Simulation summary

GaAlBAs<sub>3</sub> (P3m1) was studied in PET-OMat-S (machine-learned potential), where its mean atomic volume equals 20 Å³ per atom.